Calculated properties

Q: What does DFT (PBEsol) give for Sn4Mn6ScGe2 (P6/mmm)?
A: The theoretical band gap is 0.00 eV.